Computed values

At the r2SCAN + transition-state theory level, H_i in amorphous InGaZnO₄ with a low mass density of 5.24 g/cm³ (168-atom sample no. 6) (remark: a learned potential made the glass; the activation energy is too high, to judge by measurements) shows a log10 defect diffusivity (cm²/s), 100 °C, EF at conduction band minimum, trapping at q = -1 of -21.3, a log10 defect diffusivity (cm²/s), 200 °C, EF at conduction band minimum, trapping at q = -1 of -17.1, a log10 defect diffusivity (cm²/s), 300 °C, EF at conduction band minimum, trapping at q = -1 of -14.3 and a log10 defect diffusivity (cm²/s), 400 °C, EF at conduction band minimum, trapping at q = -1 of -12.4.
According to r2SCAN + transition-state theory, oxygen vacancy in amorphous indium–gallium–zinc oxide (In:Ga:Zn atomic ratio 2:1:2) (161-atom sample no. 7) (remark: a learned potential made the glass; not checked against measurements) has a log10 defect diffusivity (cm²/s), 100 °C, EF at conduction band minimum, trapping at q = 0 of -19.4, a log10 defect diffusivity (cm²/s), 200 °C, EF at conduction band minimum, trapping at q = 0 of -15.4, a log10 defect diffusivity (cm²/s), 300 °C, EF at conduction band minimum, trapping at q = 0 of -12.9 and a log10 defect diffusivity (cm²/s), 400 °C, EF at conduction band minimum, trapping at q = 0 of -11.1.
According to HISS + transition-state theory with r2SCAN prefactors, O-site vacancy in the amorphous phase of Ga₂O₃ (180-atom sample no. 3) (remark: a learned potential made the glass; not checked against measurements) has a common logarithm of the defect's diffusion coefficient in cm² s⁻¹, charge state +2, 100 °C of -25.7, a common logarithm of the defect's diffusion coefficient in cm² s⁻¹, charge state +2, 200 °C of -20.7, a common logarithm of the defect's diffusion coefficient in cm² s⁻¹, charge state +2, 300 °C of -17.4 and a common logarithm of the defect's diffusion coefficient in cm² s⁻¹, charge state +2, 400 °C of -15.1.
According to DD-PBE0 + transition-state theory with r2SCAN prefactors, H_i in a-In-Ga-Zn-O (In:Ga:Zn = 1:3:2) (168-atom sample no. 4) (remark: a learned potential made the glass; the activation energy is too high, to judge by measurements) has a common logarithm of the defect's diffusion coefficient in cm² s⁻¹, charge state +1, 100 °C of -18.4, a common logarithm of the defect's diffusion coefficient in cm² s⁻¹, charge state +1, 200 °C of -14.8, a common logarithm of the defect's diffusion coefficient in cm² s⁻¹, charge state +1, 300 °C of -12.5 and a common logarithm of the defect's diffusion coefficient in cm² s⁻¹, charge state +1, 400 °C of -10.8.
At the DD-PBE0 + transition-state theory with r2SCAN prefactors level, interstitial H in amorphous In-Ga-O with an In/Ga atomic ratio of 1/2 (180-atom sample no. 5) (remark: a learned potential made the glass; the activation energy is too high, to judge by measurements) shows a common logarithm of the defect's diffusion coefficient in cm² s⁻¹, charge state +1, 100 °C of -18.8, a common logarithm of the defect's diffusion coefficient in cm² s⁻¹, charge state +1, 200 °C of -15.0, a common logarithm of the defect's diffusion coefficient in cm² s⁻¹, charge state +1, 300 °C of -12.5 and a common logarithm of the defect's diffusion coefficient in cm² s⁻¹, charge state +1, 400 °C of -10.7.
At the HSE06 (relaxed in HSE06) + transition-state theory with r2SCAN prefactors level, oxygen vacancy in amorphous indium–gallium–zinc oxide (In:Ga:Zn atomic ratio 2:1:1) (171-atom sample no. 6) (remark: a learned potential made the glass; not checked against measurements) shows a common logarithm of the defect's diffusion coefficient in cm² s⁻¹, charge state +2, 100 °C of -17.4, a common logarithm of the defect's diffusion coefficient in cm² s⁻¹, charge state +2, 200 °C of -14.3, a common logarithm of the defect's diffusion coefficient in cm² s⁻¹, charge state +2, 300 °C of -12.2 and a common logarithm of the defect's diffusion coefficient in cm² s⁻¹, charge state +2, 400 °C of -10.8.
At the HSE06 + transition-state theory with r2SCAN prefactors level, interstitial H in amorphous Ga-Zn-O with an Ga/Zn atomic ratio of 1/5 (150-atom sample no. 7) (remark: a learned potential made the glass; the activation energy is too high, to judge by measurements) shows a log10 defect diffusivity (cm²/s), 300 °C, EF at conduction band minimum, trapping at q = -1 of -12.9 and a log10 defect diffusivity (cm²/s), 400 °C, EF at conduction band minimum, trapping at q = -1 of -11.1.
According to HSE06 + transition-state theory with r2SCAN prefactors, interstitial H in amorphous Ga-Zn oxide (Ga:Zn = 1:2) (156-atom sample no. 4) (remark: a learned potential made the glass; the activation energy is too high, to judge by measurements) has a common logarithm of the defect's diffusion coefficient in cm² s⁻¹, charge state +1, 100 °C of -18.9, a common logarithm of the defect's diffusion coefficient in cm² s⁻¹, charge state +1, 200 °C of -15.2, a common logarithm of the defect's diffusion coefficient in cm² s⁻¹, charge state +1, 300 °C of -12.8 and a common logarithm of the defect's diffusion coefficient in cm² s⁻¹, charge state +1, 400 °C of -11.1.
According to HSE06 (relaxed in HSE06) + transition-state theory with r2SCAN prefactors, an O vacancy in amorphous In-Ga-Zn oxide (In:Ga:Zn = 1:1:4) (156-atom sample no. 3) (remark: a learned potential made the glass; not checked against measurements; the highest saddle's energy is only estimated) has a common logarithm of the defect's diffusion coefficient in cm² s⁻¹, charge state +2, 100 °C of -20.4, a common logarithm of the defect's diffusion coefficient in cm² s⁻¹, charge state +2, 200 °C of -16.4, a common logarithm of the defect's diffusion coefficient in cm² s⁻¹, charge state +2, 300 °C of -13.8 and a common logarithm of the defect's diffusion coefficient in cm² s⁻¹, charge state +2, 400 °C of -12.0.
According to r2SCAN + transition-state theory, oxygen vacancy in amorphous mixed In–Ga oxide, metal ratio In:Ga = 1:1 (180-atom sample no. 2) (remark: a learned potential made the glass; not checked against measurements; corrected for the glass's own relaxation) has a log10 defect diffusivity (cm²/s), 100 °C, EF at conduction band minimum, trapping at q = 0 of -18.3, a log10 defect diffusivity (cm²/s), 200 °C, EF at conduction band minimum, trapping at q = 0 of -14.9, a log10 defect diffusivity (cm²/s), 300 °C, EF at conduction band minimum, trapping at q = 0 of -12.6 and a log10 defect diffusivity (cm²/s), 400 °C, EF at conduction band minimum, trapping at q = 0 of -11.1.
According to HSE06 (relaxed in HSE06) + transition-state theory with r2SCAN prefactors, an O vacancy in amorphous In-Ga-Zn oxide (In:Ga:Zn = 3:1:2) (168-atom sample no. 6) (remark: a learned potential made the glass; not checked against measurements; corrected for the glass's own relaxation; a lower path may be missing) has a log10 defect diffusivity (cm²/s), 200 °C, EF at conduction band minimum, trapping at q = 0 of -16.5.
At the r2SCAN + transition-state theory level, hydrogen interstitial in a-In₂O₃ (mean over samples) (remark: a learned potential made the glass; the activation energy is too high, to judge by measurements) shows a common logarithm of the defect's diffusion coefficient in cm² s⁻¹, charge state +1, 100 °C of -18.8, a common logarithm of the defect's diffusion coefficient in cm² s⁻¹, charge state +1, 200 °C of -15.1, a common logarithm of the defect's diffusion coefficient in cm² s⁻¹, charge state +1, 300 °C of -12.7 and a common logarithm of the defect's diffusion coefficient in cm² s⁻¹, charge state +1, 400 °C of -11.1.
At the HISS + transition-state theory with r2SCAN prefactors level, H_i in a-In-Ga-Zn-O (In:Ga:Zn = 1:2:1) (171-atom sample no. 2) (remark: a learned potential made the glass; the activation energy is too high, to judge by measurements; the highest saddle's energy is only estimated) shows a common logarithm of the defect's diffusion coefficient in cm² s⁻¹, charge state +1, 100 °C of -19.5, a common logarithm of the defect's diffusion coefficient in cm² s⁻¹, charge state +1, 200 °C of -15.6, a common logarithm of the defect's diffusion coefficient in cm² s⁻¹, charge state +1, 300 °C of -13.2 and a common logarithm of the defect's diffusion coefficient in cm² s⁻¹, charge state +1, 400 °C of -11.5.
According to DD-PBE0 + transition-state theory with r2SCAN prefactors, an O vacancy in amorphous In-Zn oxide (In:Zn = 5:1) (174-atom sample no. 1) (remark: a learned potential made the glass; not checked against measurements) has a log10 defect diffusivity (cm²/s), 100 °C, EF at conduction band minimum, trapping at q = 0 of -18.2, a log10 defect diffusivity (cm²/s), 200 °C, EF at conduction band minimum, trapping at q = 0 of -14.7, a log10 defect diffusivity (cm²/s), 300 °C, EF at conduction band minimum, trapping at q = 0 of -12.4 and a log10 defect diffusivity (cm²/s), 400 °C, EF at conduction band minimum, trapping at q = 0 of -10.9.
At the HSE06 + transition-state theory with r2SCAN prefactors level, interstitial H in amorphous In-Zn oxide (In:Zn = 2:1) (168-atom sample no. 3) (remark: a learned potential made the glass; the activation energy is too high, to judge by measurements; the highest saddle's energy is only estimated) shows a common logarithm of the defect's diffusion coefficient in cm² s⁻¹, charge state +1, 100 °C of -23.9, a common logarithm of the defect's diffusion coefficient in cm² s⁻¹, charge state +1, 200 °C of -19.3, a common logarithm of the defect's diffusion coefficient in cm² s⁻¹, charge state +1, 300 °C of -16.3 and a common logarithm of the defect's diffusion coefficient in cm² s⁻¹, charge state +1, 400 °C of -14.1.
At the HISS + transition-state theory with r2SCAN prefactors level, an O vacancy in amorphous Ga-Zn oxide (Ga:Zn = 5:1) (174-atom sample no. 4) (remark: a learned potential made the glass; not checked against measurements) shows a log10 defect diffusivity (cm²/s), 100 °C, EF at conduction band minimum, trapping at q = 0 of -48.1, a log10 defect diffusivity (cm²/s), 200 °C, EF at conduction band minimum, trapping at q = 0 of -37.9, a log10 defect diffusivity (cm²/s), 300 °C, EF at conduction band minimum, trapping at q = 0 of -31.2 and a log10 defect diffusivity (cm²/s), 400 °C, EF at conduction band minimum, trapping at q = 0 of -26.6.
At the HSE06 (relaxed in HSE06) + transition-state theory with r2SCAN prefactors level, H_i in a-In-Ga-Zn-O (In:Ga:Zn = 3:2:1) (174-atom sample no. 6) (remark: a learned potential made the glass; the activation energy is too high, to judge by measurements) shows a common logarithm of the defect's diffusion coefficient in cm² s⁻¹, charge state +1, 100 °C of -18.1, a common logarithm of the defect's diffusion coefficient in cm² s⁻¹, charge state +1, 200 °C of -14.6, a common logarithm of the defect's diffusion coefficient in cm² s⁻¹, charge state +1, 300 °C of -12.3 and a common logarithm of the defect's diffusion coefficient in cm² s⁻¹, charge state +1, 400 °C of -10.7.
At the HSE06 + transition-state theory with r2SCAN prefactors level, oxygen vacancy in amorphous mixed In–Ga oxide, metal ratio In:Ga = 3:1 (180-atom sample no. 1) (remark: a learned potential made the glass; not checked against measurements) shows a common logarithm of the defect's diffusion coefficient in cm² s⁻¹, charge state +2, 100 °C of -19.9, a common logarithm of the defect's diffusion coefficient in cm² s⁻¹, charge state +2, 200 °C of -16.2, a common logarithm of the defect's diffusion coefficient in cm² s⁻¹, charge state +2, 300 °C of -13.7 and a common logarithm of the defect's diffusion coefficient in cm² s⁻¹, charge state +2, 400 °C of -11.8.
At the HSE06 + transition-state theory with r2SCAN prefactors level, oxygen vacancy in amorphous mixed In–Ga oxide, metal ratio In:Ga = 1:5 (180-atom sample no. 1) (remark: a learned potential made the glass; not checked against measurements) shows a common logarithm of the defect's diffusion coefficient in cm² s⁻¹, charge state +2, 100 °C of -23.1, a common logarithm of the defect's diffusion coefficient in cm² s⁻¹, charge state +2, 200 °C of -18.6, a common logarithm of the defect's diffusion coefficient in cm² s⁻¹, charge state +2, 300 °C of -15.7 and a common logarithm of the defect's diffusion coefficient in cm² s⁻¹, charge state +2, 400 °C of -13.6.
According to DD-PBE0 + transition-state theory with r2SCAN prefactors, oxygen vacancy in amorphous mixed Ga–Zn oxide, metal ratio Ga:Zn = 1:1 (162-atom sample no. 8) (remark: a learned potential made the glass; not checked against measurements) has a log10 defect diffusivity (cm²/s), 100 °C, EF at conduction band minimum, trapping at q = 0 of -40.5, a log10 defect diffusivity (cm²/s), 200 °C, EF at conduction band minimum, trapping at q = 0 of -31.8, a log10 defect diffusivity (cm²/s), 300 °C, EF at conduction band minimum, trapping at q = 0 of -26.1 and a log10 defect diffusivity (cm²/s), 400 °C, EF at conduction band minimum, trapping at q = 0 of -22.2.
According to DD-PBE0 + transition-state theory with r2SCAN prefactors, an O vacancy in amorphous In-Zn oxide (In:Zn = 1:2) (156-atom sample no. 1) (remark: a learned potential made the glass; not checked against measurements) has a common logarithm of the defect's diffusion coefficient in cm² s⁻¹, charge state +2, 100 °C of -19.7, a common logarithm of the defect's diffusion coefficient in cm² s⁻¹, charge state +2, 200 °C of -15.8, a common logarithm of the defect's diffusion coefficient in cm² s⁻¹, charge state +2, 300 °C of -13.2 and a common logarithm of the defect's diffusion coefficient in cm² s⁻¹, charge state +2, 400 °C of -11.4.
According to r2SCAN + transition-state theory, interstitial H in amorphous In-Zn-O with an In/Zn atomic ratio of 1/5 (150-atom sample no. 5) (remark: a learned potential made the glass; the activation energy is too high, to judge by measurements) has a common logarithm of the defect's diffusion coefficient in cm² s⁻¹, charge state +1, 100 °C of -16.0, a common logarithm of the defect's diffusion coefficient in cm² s⁻¹, charge state +1, 200 °C of -12.8, a common logarithm of the defect's diffusion coefficient in cm² s⁻¹, charge state +1, 300 °C of -10.6 and a common logarithm of the defect's diffusion coefficient in cm² s⁻¹, charge state +1, 400 °C of -9.1.